Calculated properties

According to r2SCAN+rVV10, t-phase ZrO2 (P42/nmc) doped with 3.12% Nb (cation-site basis) and 1.56% N (anion-site basis) (fully relaxed Zr31NbO63N supercell, one special quasi-random structure) has a Z*(Nb), mean of 5.81 e, a Z*(Zr), mean of 5.47 e, a Z*(O), mean of -2.73 e and a Z*(N), mean of -3.16 e.
At the r2SCAN+rVV10 level, polar orthorhombic (Pca21) ZrO2 with Nb on 12.5% of the cation sites and N on 6.25% of the anion sites (stress-free, one quasi-random Zr28Nb4O60N4 cell) shows a Z*(Nb), mean of 6.13 e, a Z*(Zr), mean of 5.43 e, a Z*(O), mean of -2.73 e and a Z*(N), mean of -3.25 e.